Calculated properties

crystal & symmetry & method & result \\
\hline
Ca3AgAl3 & C2/m & r2SCAN & volume 25.9 Å³/atom \\
Al4CuNi15 & P4/mmm & r2SCAN & electrons per atom (filled shells, Ni 3d) 8.9; band centre from the Fermi level (filled shells, Ni 3d) -2.06 eV; electrons per atom (filled shells, Cu 3d) 9.7; band centre from the Fermi level (filled shells, Cu 3d) -3.09 eV; electrons per atom (filled shells, Al 3p) 2.4; band centre from the Fermi level (filled shells, Al 3p) -4.37 eV \\